Within scalar-relativistic LDA, a single gas-phase pair of neutral Cs and Hf atoms (lowest electronic state obtained, classical binary collision, repulsive part of the potential only, energy in the centre-of-mass frame) (remark: not checked against measurements) is found to have a momentum-transfer cross section (at 100 eV) of 5.90 Å², a momentum-transfer cross section (at 300 eV) of 3.73 Å², a momentum-transfer cross section (at 1000 eV) of 2.11 Å² and a momentum-transfer cross section (at 3000 eV) of 1.19 Å².
gaseous cyclo[C(CH2CH3)CH2CH2CHCHCH] (10 Pa in a N2 background of 100 Pa) was studied in unimolecular rate theory on PBE0-D3(BJ) (remark: the same calculation in ωB97M-V missed its lab check on main-group rates; faster routes may be missing), where its log10 of an upper bound on the total one-step unimolecular decomposition rate in s⁻¹ (100 °C) equals -19.4, its log10 of an upper bound on the total one-step unimolecular decomposition rate in s⁻¹ (200 °C) equals -11.3, its log10 of an upper bound on the total one-step unimolecular decomposition rate in s⁻¹ (300 °C) equals -6.0, its log10 of an upper bound on the total one-step unimolecular decomposition rate in s⁻¹ (400 °C) equals -2.3 and its temperature at which an upper bound on the total one-step unimolecular decomposition rate reaches 0.01 s⁻¹ equals 410 °C.
Within optB88-vdW//r2SCAN+rVV10, the reaction Mo(CO)6 → Mo(CO)5* + CO at a full inhibitor layer of butanoic acid (bound by nPrCOOH + NH2* → C4H7O2* + NH3; 4.3 per nm²), less one molecule per cell, on a-Si3N4 slab terminated by NH2 (4.3 nm⁻²) and NH (4.3 nm⁻²) (1.16 nm² surface unit cell) (remark: not checked against measurements; its edge-sharing tetrahedra may be unusually reactive; one patch of a glass that a learned potential made; the slab has a lower form) is found to have a reaction energy (from the separated reactants to the adsorbed products) of 0.75 eV.
Within DFT-LDA, polar orthorhombic (Pca21) ZrO2 with Gd on 6.25% of the cation sites, Ti on 3.12% of the cation sites and compensating vacancies on 1.56% of the O sites (stress-free, one quasi-random Zr29Gd2TiO63 cell, uniform polarization reversal through the tetragonal structure) (remark: not checked against measurements) is found to have a switching barrier of 15.1 meV per formula unit, an energy of the reversed state relative to the start, with the dopants left in place of -0.3 meV per formula unit and a spontaneous polarization (half the charge switched along c) of 49.4 μC/cm².